With DFT-r2SCAN, we obtain for the (001) surface of SrLaTa2O3N3 (space group P1, No. 1) (remark: may be polar) a surface energy of 1.30 J/m2.